Calculated properties

## Si(100)-(2×1), with one Cl on each dimer atom, one impact of a neutral 50 eV Kr atom, incident along the normal, on a line that passes 1.91 Å from Si 1.2 Å below the top and 0.14 Å from Si 2.5 Å below the top, slab at 0 K, at the moment of the greatest force on the projectile
r²SCAN molecular dynamics results
remark: the slab is thin for this impact; one trajectory, not a mean
height of the topmost host atom minus that of the projectile: 1.12 Å